DFT results

## WMo2Se2Te4 (P-6m2), As-on-Te substitution (site 2 of 2), 1 in 16
r2SCAN+rVV10 results
substitution energy: 0.75 eV

## tetragonal InTe, Hf-on-In substitution (10-fold site), 1 in 16
TM results
remark: doubtful: it includes the strain energy of another functional's geometry
substitution energy: 0.59 eV

## MgCo4Ga3 (R-3m), Si-on-Ga substitution (8-fold site), 1 in 12
r²SCAN results
substitution energy: -0.72 eV

## L10 AuCu (P4/mmm), Co-on-Au substitution, 1 in 16
r²SCAN results
substitution energy: 0.89 eV

## GeSiC (Cm), P-on-C substitution (site 1 of 2), 1 in 12
HSE results
substitution energy: -0.19 eV

## δ-MoN (P63mc), Ag-on-Mo substitution (site 1 of 2), 1 in 16
SevenNet-l3i5 (machine-learned potential) results
substitution energy: 3.21 eV

## HgZn3Te4 (R3m), Br substituting for Te (site 4 of 4), 1 in 16
PET-OMat-S (machine-learned potential) results
substitution energy: 0.14 eV

## YTl2BiS4 (P2/m), Zr-on-Bi substitution, 1 in 4
DFT-LDA results
substitution energy: -3.18 eV

## A15 V3Pd (Pm-3n), Ca substituting for V, 1 in 24
HSE results
substitution energy: 2.84 eV

## 2H delafossite YCuO2, Li-on-Cu substitution, 1 in 8
vdW-DF3-opt1 results
remark: doubtful: it includes the strain energy of another functional's geometry
substitution energy: -2.07 eV

## monoclinic WP2, Ta-on-W substitution, 1 in 12
r²SCAN results
substitution energy: -0.86 eV

## Rb3KZn2Ge2 (Pm), Cs-on-Rb substitution (site 3 of 3), 1 in 12
GGA-PBEsol results
substitution energy: -0.04 eV

## Cu2ZnGeTe4 (I-42m), Ir substituting for Zn, 1 in 5
r²SCAN results
remark: doubtful
substitution energy: 1.86 eV

## pyrite-type PtN2, Ir-on-Pt substitution, 1 in 8
PET-OMat-S (machine-learned potential) results
substitution energy: -0.14 eV

## 2H-NbS2 (P63/mmc), Bi-on-S substitution, 1 in 16
PET-MAD-S 1.6 (machine-learned potential) results
remark: doubtful: it includes the strain energy of another functional's geometry
substitution energy: 2.10 eV

## NbRu3 (I4/mmm), Ir substituting for Ru (site 2 of 2), 1 in 24
SevenNet-l3i5 (machine-learned potential) results
substitution energy: -0.75 eV

## SrAg2Al5 (Immm), Cd substituting for Ag, 1 in 8
AM05 results
remark: doubtful: it includes the strain energy of another functional's geometry
substitution energy: 0.65 eV

## Ni2InBi (P-6m2), Sn-on-Bi substitution (site 1 of 2), 1 in 9
r²SCAN results
substitution energy: -0.63 eV

## Ti3AlC2 (P63/mmc), B substituting for C, 1 in 16
GGA-PBEsol results
substitution energy: 1.46 eV

## Ta2AlC MAX phase (P63/mmc), Li-on-Ta substitution, 1 in 16
MACE-MPA-0 (machine-learned potential) results
substitution energy: 1.75 eV

## ScZrP2 (P4/mmm), B-on-P substitution (next to 2 Sc and 4 Zr), 1 in 16
PET-OMAD-S (machine-learned potential) results
substitution energy: 2.12 eV

## BaSi4O9 (P-6c2), Zn substituting for Si (6-fold site), 1 in 8
r2SCAN+D3(BJ)-ATM results
substitution energy: 8.70 eV

## Zn3SSeTe (Imm2), Cl-on-Se substitution, 1 in 5
HSE results
remark: doubtful: it includes the strain energy of another functional's geometry
substitution energy: 1.72 eV

## Ag2CdGeS4 (Pna21), Zn-on-Cd substitution, 1 in 4
SOGGA results
remark: doubtful: it includes the strain energy of another functional's geometry
substitution energy: -0.30 eV